- BaAuAl2Ge (I4mm): PET-MAD-S 1.6 (machine-learned potential) lowest optical phonon frequency at Γ (imaginary shown as negative) 87.69 1/cm
- Sr3Al2Si2 (Immm, orthorhombic), (0 1 0) surface plane, d_slab = 11.9 Å: HSE06 theoretical band-gap energy 0.00 eV
- Hf4Zr3Ti3Cu2 (R-3m, rhombohedral): SOGGA volume per atom 18.8 Å³ per atom
- MgYTl, film with its surfaces parallel to the (10-10) planes, ca. 13 Å thick, outermost thallium exchanged for aluminum: r²SCAN+rVV10 N(E) within ~0.2 eV of E_F 0.686 states/eV per atom